[PBE+U] CaCdFe4O8 (space group R3m), on the lattice of CaZnFe4O8: net magnetic moment μ = 0.7 μB/atom
[DFT (r2SCAN)] NiAs-type CrTe (space group P63/mmc), +2% biaxial strain parallel to (0001), zero out-of-plane strain (remark: not the ground state): net magnetic moment μ = 0.0 μB/atom [experiment: unstrained CrTe (P63/mmc): saturation moment per atom 1.25 μB]